rev-vdW-DF2 run on scission of surface-bound CH₂NC into surface-bound CH₂ and CN on the Ni/Si termination of NiSi(111) (remark: not checked against measurements) finished: ΔE_rxn (species adsorbed separately) = -0.30 eV
ωB97M-V//r2SCAN+rVV10 run on ZnF₂(110) with one added ZnF₂ unit, ligand transfer F* + SiCl2(CH3)2 → Cl* + SiFCl(CH3)2, which hands Cl to the added Zn atom (originally bonded to 5 F), simulation cell with a 1.65 nm² cross-section parallel to the surface (remark: not checked against measurements; the product has a lower form) finished: reaction energy from the separated reactants to the separated products = -0.54 eV, desorption energy of the volatile product = 1.26 eV
optB88-vdW//rev-vdW-DF2 run on reaction AlH(CH3)2* → AlH(CH3)* + CH3* on Al/Ni-terminated NiAl(110) precovered with 3.0 (EtCp) per nm², 1.64 nm² of surface per periodic cell (remark: this method puts whole depositions too far uphill; an adsorbed state may be short-lived) finished: ΔE_rxn (species adsorbed separately) = 0.56 eV
r2SCAN+rVV10 run on hydroxylated rutile SnO₂(110) at terminal and bridging OH coverages of 4.7 and 4.7 per nm², reaction O-H* + O-Sn(OMe)3* → (O)2Sn(OMe)2* + MeOH (later ligand exchange; following O-H* + Sn(OMe)4 → O-Sn(OMe)3* + MeOH; the grafted Sn is bonded to one O and one OH of the surface), cell cross-section 1.29 nm² parallel to the surface (remark: not checked against measurements; sensitive to the slab's thickness; the starting surface has a lower form) finished: reaction energy to the separated products = 1.06 eV, best-site reaction energy, products separated = 0.94 eV, E_rxn, adsorbed final state, no desorption = 0.14 eV, desorption energy of the gas-phase product = 0.92 eV
RPBE//r2SCAN+rVV10 run on Ta(110) whose terrace holds 3.3 Cl atoms per nm², etch step *TaOCl + *Cl → TaOCl2(g) (the Ta is an adatom, and takes Cl from the terrace), simulation cell with a 1.23 nm² cross-section parallel to the surface (remark: not checked against measurements) finished: energy of reaction to the adsorbed products, desorption energy not included = 0.99 eV, reaction energy to the adsorbed product in its lowest form found = 0.59 eV
optB88-vdW//rev-vdW-DF2 run on the reaction AlH(CH3)2* → Al(CH3)2* + H* on Al/Co-terminated CoAl(110) precovered with 6.6 CO per nm², 0.91 nm² cell (remark: this method puts whole depositions too far uphill) finished: ΔE_rxn (species adsorbed separately) = -0.37 eV
r2SCAN+rVV10//rev-vdW-DF2 run on CH₃N* → CH₂N* + H* on Al/Cu-terminated η2-CuAl(001) (axes b < c < a) (remark: not checked against measurements) finished: ΔE_rxn (species adsorbed separately) = 0.25 eV
HSE06-D3(BJ)//r2SCAN+rVV10 run on α-cristobalite SiO₂(101) with a single-silanol density of 4.9 nm⁻², reaction Ga-O-H* + SiH(NMe2)3 → Ga-O-SiH(NMe2)2* + HNMe2 (next cycle's ligand exchange; following O-H* + GaMe3 → O-GaMe2* + CH4 and then O-GaMe2* + H2O → O-GaMe(OH)* + CH4 and then O-GaMe(OH)* + H2O → O-Ga(OH)2* + CH4; the grafted Ga is bonded to one O and one OH of the surface), calculated in a cell of 1.63 square nanometers (remark: not checked against measurements; the starting surface has a lower form) finished: reaction energy from separated reactants to separated products = -1.28 eV, ΔE_rxn (separated reactants → separated products, best site found) = -1.34 eV
r2SCAN+rVV10//rev-vdW-DF2 run on *SiH₃CH₂CHCH₂ → *SiH₂CH₂CHCH₂ + *H on the Co/Si-terminated CoSi₂(110) facet (remark: not checked against measurements) finished: ΔE_rxn (species adsorbed separately) = -1.22 eV
optB88-vdW//rev-vdW-DF2 run on dissociation step *CH₂CO → *CH₂ + *CO on the (100) facet of Rh (remark: not checked against measurements) finished: ΔE_rxn (species adsorbed separately) = -0.32 eV
r2SCAN+rVV10//rev-vdW-DF2 run on loss of one H atom from adsorbed CH₂CCH to the surface, forming CH₂CC* and H*, on Al-terminated Ni₂Al₃(101̄1) (remark: not checked against measurements) finished: ΔE_rxn (species adsorbed separately) = 0.51 eV
r2SCAN+rVV10 run on Ge(111):H with one H per top Ge, etch step (*Ge)2GeBr2 + Br2(g) → (*Ge)GeBr3 + *GeBr (Br2 breaking the Ge-Ge back bond; once the site has reacted with 1 HBr), simulation cell with a 1.25 nm² cross-section parallel to the surface (remark: not checked against measurements; a ligand bridges two atoms, which the equation doesn't show; other bonds change too) finished: reaction energy ΔEr from the isolated reactants to the product = -0.35 eV
RPBE//rev-vdW-DF2 run on HI* → H* + I* on (CH₃)₃CN-precovered Mo(110) (2.9 (CH₃)₃CN/nm²), 1.75 nm² of surface per periodic cell (remark: not checked against measurements) finished: ΔE_rxn (species adsorbed separately) = -2.55 eV